Computed values

NiCo2Ru in P4/mmm, no. 123
functional: r2SCAN+rVV10
density of electronic states g(E) within roughly 0.4 eV on either side of the Fermi level: 0.867 states/eV per atom
spin polarization near the Fermi level: -29.09 %
max. atomic spin moment ms: 2.013 μ_B

Ag2Ca3F8 in P2/m, no. 10
functional: GGA-PBEsol
remark: without LO-TO splitting
highest Γ-point phonon frequency: 404 cm^-1